Computed values

Task: estimate the transition-state theory on RPBE//r2SCAN+rVV10 result for the reaction O-Si(nPr)(OMe)2* + H2O → O-Si(OH)(OMe)2* + C3H8 (co-reactant's ligand exchange; following O-H* + Si(nPr)(OMe)3 → O-Si(nPr)(OMe)2* + MeOH; the grafted Si is bonded to one O of the surface) on α-cristobalite SiO2(101) with 4.9 single silanols per nm² (1.63 nm² cell) (remark: r2SCAN+rVV10 missed its lab check on barriers; a higher saddle may lie on the way).
Answer: decadic logarithm of the rate per available site in 1/s, from the gas phase over the barrier, at 1 Torr and 100 °C -25.9, decadic logarithm of the rate per available site in 1/s, from the gas phase over the barrier, at 1 Torr and 200 °C -20.0, decadic logarithm of the rate per available site in 1/s, from the gas phase over the barrier, at 1 Torr and 300 °C -16.2, decadic logarithm of the rate per available site in 1/s, from the gas phase over the barrier, at 1 Torr and 400 °C -13.5, log₁₀ of the first-order rate constant for reaction from the adsorbed state, in s⁻¹, at 100 °C -17.4 and log₁₀ of the first-order rate constant for reaction from the adsorbed state, in s⁻¹, at 200 °C -11.1